Computed values

Compound, Symmetry, Case, Functional, Remark, HSE06 electron effective mass along the heaviest direction without SOC [m0]
Ba8Ti3Nb4O24, P-3m1, carriers: electrons, HSE06 hybrid DFT, or more, 50